According to DFT-PBE, sulfur replacing chlorine (S_Cl) in TiOHCl (Pmm2, orthorhombic) (doped with 12.5% sulfur) has a DOS near EF (about ±0.4 eV) of 0.390 states/eV per atom, a degree of spin polarisation around EF of 23.87 %, a net magnetic moment of the simulation cell (spin only) of 10.61 μB and a maximum atom-resolved spin moment of 1.129 μB.

According to PBEsol0, SnGeSi10 (Pm) has a theoretical VBM–CBM gap of 1.3 eV.

According to DFT-PBE, the (001) surface plane of NiCu5 (P2/m, monoclinic) (thickness t = 18.7 Å) has a specific surface energy of 1.3 J/m^2.

According to PBE+D3(BJ), a neutral tungsten vacancy (V_W) (site 3 of 3) in ordered W0.75Mo0.25S2 (Pmm2, orthorhombic) (pure-element reservoirs, 24-atom supercell) has a defect formation energy of 6.4 eV.